First-principles data

| formula | system | theory | remark | result |
|---|---|---|---|---|
| reaction dmpd* → CH3C(CH)CHC(CH2)CH3* + H* on Ru(0001) | dmpd: 2,4-dimethylpentadienyl | optB88-vdW//rev-vdW-DF2 | the same calculation in rev-vdW-DF2 missed its lab check | activation barrier from the adsorbed reactant 0.39 eV |
| the reaction HCOOH* → HCO* + OH* on Mo(111) | - | r2SCAN+rVV10//rev-vdW-DF2 | the same calculation in rev-vdW-DF2 missed its lab check | activation barrier from the adsorbed reactant 0.14 eV; energy of the transition state relative to the gas-phase reactant -1.84 eV |